Computed values

Crystal, Case, Method, Remark, Transition level above valence band of amorphous InGaZn4O7 (+1/0) [eV], Transition level below conduction band of amorphous InGaZn4O7 (+1/0) [eV], Transition level above valence band of amorphous HfO2 (+1/0) [eV], Transition level below conduction band of amorphous HfO2 (+1/0) [eV]
an O vacancy near the interface of amorphous HfO2 on amorphous InGaZn4O7, "2.9 Å into the amorphous InGaZn4O7 from interface 2, at a site bonded to 1 Ga + 3 Zn", HSE06 hybrid DFT, one site in one model; one charge is only metastable; the glass itself may hold the carrier; this method missed its lab check, 2.78, -0.31, 2.81, 2.75